{"compound": "amorphous SiO2 with 2.1 OSiMe3 and 2.1 OH per nm²", "system": "one impact of a neutral 25 eV Ar atom, incident along the normal, aimed at a point 0.1 Å from the highest Si atom, on a line that passes 1.55 Å from H 1.8 Å above the top and 1.67 Å from H 1.9 Å above the top, slab at 0 K", "method": "r2SCAN meta-GGA", "remark": "not checked against measurements; a longer run might end differently; one trajectory, not a mean; a learned potential made the glass", "residual energy change ΔE (relaxed slab and departed species at rest minus unperturbed slab and free projectile) [eV]": 3.88}
{"compound": "adsorbate-free monoclinic HfO₂(1̄11)", "system": "one impact of a neutral 25 eV Ar atom, 55° off-normal incidence, trajectory 1.80 Å from Hf 1.2 Å beneath the top and 1.58 Å from O 0.4 Å beneath the top, 0 K substrate, depths referenced to the uppermost host atom, positive downward, negative above it", "method": "r2SCAN molecular dynamics", "remark": "one trajectory, not a mean", "potential energy change at 36.8 fs [eV]": 4.42, "potential energy change at 43.3 fs [eV]": 4.80, "potential energy change at 63.8 fs [eV]": 9.66, "potential energy change at 89.1 fs [eV]": 11.74, "potential energy change at 112.7 fs [eV]": 12.10, "potential energy change at 147 fs [eV]": 10.72}